Computed values

Calculations on CsAuZnSe2 [Cmme] with DFT (r2SCAN) yield a mean electron effective mass of 0.34 m_e. Calculations on Lu₂N₂O₃Sc₂ [No. 8] with OFR2 yield a mean electron effective mass of 1.04 m_e. Calculations on AlGaMgSe₂Te₂ [No. 5] with DFT-PBEsol (remark: doubtful) yield a mean electron effective mass of 0.27 m_e. With TASK, we obtain for AgS₂Y [No. 10] (remark: doubtful) a mean electron effective mass of 0.82 m_e. Calculations on C₃Si₂Ti [No. 44] with DFT (LDA) yield a mean electron effective mass of 0.39 m_e. Calculations on K2Cu2SSe [Amm2] with r²SCAN+D3(BJ)-ATM yield a mean electron effective mass of 0.37 m_e. Calculations on Ba2V2O7 [C2/m] with vdW-DF2 (remark: doubtful) yield a mean electron effective mass of 2.84 m_e. With DFT (LDA), we obtain for B₄InNP₄ [No. 160] a mean electron effective mass of 0.37 m_e. With r²SCAN+SOC, we obtain for N₅Nb₂Ta [No. 36] a mean electron effective mass of 0.45 m_e. With hybrid DFT (HSE06), we obtain for ordered Sn₀.₅Ge₂.₅N₄ [No. 6] a mean electron effective mass of 0.25 m_e. Calculations on ordered Hg₀.₇₅Zn₀.₂₅S₀.₂₅Te₀.₇₅ [No. 160] with mBJ yield a mean electron effective mass of 0.07 m_e. Calculations on Cs2CaCd2S4 [C2/m] with DFT-PBEsol yield a mean electron effective mass of 0.27 m_e. Calculations on BiCa₂Mg₂P₂SbSr₂ [No. 8] with DFT (LDA) yield a mean electron effective mass of 0.28 m_e. With r²SCAN+rVV10, we obtain for ordered Cd₀.₆Zn₀.₄Se₀.₂S₀.₂Te₀.₆ [No. 8] a mean electron effective mass of 0.11 m_e. Calculations on Br₂ILa [No. 166] with DFT (LDA) (remark: doubtful) yield a mean electron effective mass of 3.54 m_e. Calculations on Zn3CdS2Se2 [Cm] with DFT-PBEsol yield a mean electron effective mass of 0.12 m_e.